compound	system	method	remark	Ta 4f7/2 BE shift from the substrate signal [eV]	Ta 4f7/2 XPS shift due to initial-state effects, measured from the substrate's own peak [eV]	final-state component of the Ta 4f7/2 CLS (referenced to the substrate line) [eV]
uncovered, distorted (100) face of TaN in its cubic phase	surface Ta atom (bonded to 5 N, and to Cl of the adsorbate; 0.7 Å below the adsorbate-free surface's top heavy atom; one of 2 alike) beside intact adsorbed TaCl5, coverage 0.65 per nm²	r2SCAN ΔSCF on r2SCAN+rVV10 geometries	its lab check passed, but had no case like this; the thin slab distorts; the surface is metastable, as it has a lower form; the slab is probably too thin, so it may be 0.4 eV off	0.08	-0.04	0.12